First-principles data

Q: What does HSE06 give for lead at the indium position in bixbyite indium sesquioxide (space group No. 206) (In site with C2 symmetry, charge state +1)?
A: The radial distance R of the 2 nearest O atoms from Pb is 2.13 Å, the force constant k of the Pb–O stretch (2 nearest O atoms) is 8.2 eV/Å², the Pb–O distance (3rd to 4th nearest O atoms) is 2.19 Å, the Pb–O bond-stretching force constant k (3rd–4th closest O atoms) is 5.4 eV/Å², the distance from Pb to each of its 5th through 6th closest O neighbors is 2.21 Å and the radial spring constant between lead and the 5th to 6th closest oxygen atoms is 5.0 eV/Å².